First-principles data

DD-r2SCANH gives a substitutional Mn impurity at the Ga site (Mn_{Ga}) in hexagonal YGaO3 (space group P6_3cm) (site fraction 1/6) a calculated largest Eg near the Fermi energy of 4.707 eV, a calculated electronic gap between occupied and empty levels of 4.707 eV, a net spin magnetization integrated over the cell of 4 μB and a highest spin magnetic moment among all atomic sites of 3.486 μB.
PBEsol predicts that a substitutional Ti impurity at the Zr site (Ti_{Zr}) (8-fold site) in hexagonal zirconium manganese antimonide Zr5MnSb3 (space group P6_3/mcm) (site fraction 1/20) has a mean density of states in a window of roughly ±0.4 eV centred on EF of 0.773 states/eV per atom.
LDA predicts that a substitutional Cd impurity at the Ga site (Cd_{Ga}) (next to 4 As) in tetragonal Ga5As4Sb (space group I-4) (site fraction 1/20) (remark: doubtful: it includes the strain energy of another functional's geometry) has a substitution energy E_sub of 0.85 eV.
r2SCAN-L predicts that triclinic SnSi6C2Ge5 (space group P1) has a mean density of states in a window of roughly ±0.4 eV centred on EF of 0.089 states/eV per atom.